Computed values

Crystal	Space group	System	Method	Remark	Result	expt.
Ca4Cu5Ag	C2/m	-	r²SCAN	-	total magnetic moment per atom 0.00 μ_B/atom	-
Sm2ReBC (011)	Pnma	-	r²SCAN	-	E_surf 1.37 J/m^2	-
MgZnO2	Pna21	(100) surface	band alignment in G0W0 (on r²SCAN's bands)	about 0.3 eV more on a face of like energy	ionization energy (G0W0) 7.71 eV; EA (G0W0, most stable surface) 2.94 eV	-
Al5Cr2V5O18	P-3	-	HSE06	-	mean atomic volume 9.3 Å³/atom	-
TaNb2Pb	P4/nmm	-	r²SCAN+rVV10	-	mean atomic volume 20.8 Å³/atom	-
Ni2IrPt (10-14)	R-3m	-	r²SCAN	-	E_surf 2.02 J/m^2	-
NaLi2In3Rh4F24	R-3	-	r²SCAN	-	mean atomic volume 12.5 Å³/atom	-
K2Ag8MnAl5F28	P2/m	-	HSE06	-	computed E_g^dir 3.28 eV; computed SOC-corrected band gap 3.22 eV	-
Ba5Cu2Cr2O7Te2	I4/mmm	-	r²SCAN	-	formation energy per atom -2.18 eV per atom	-
GeWO5	P4/n	-	r²SCAN	-	formation energy per atom -2.05 eV per atom	-
orthorhombic dichromium boride	-	-	r²SCAN	-	crystal density 6.74 g/cc; energy above the convex hull of competing phases 58 meV per atom; cohesive energy of the solid 4.61 eV per atom; electronic DOS g(E_F) 0.45 per eV per atom	density = 6.53 g/cm³ (orthorhombic, calculated from lattice constants)
Mn4AlSn2Sb2	P2/m	-	r²SCAN	-	shear modulus μ 24 GPa; Young's modulus 60 GPa	-
HgBeS2	I-42d	-	r²SCAN	-	mean atomic volume 19.2 Å³/atom	-
Ca11CdW2O12F12	P1	-	r²SCAN+rVV10	-	shear modulus μ 49 GPa; Young's modulus 128 GPa	-
Ag2CdGeS4	Pna21	-	r²SCAN+rVV10	-	bulk modulus B 62 GPa	-
Cs2TlVSe4	Fddd	-	HSE06	-	computed E_g^dir 2.50 eV; computed SOC-corrected band gap 2.46 eV	-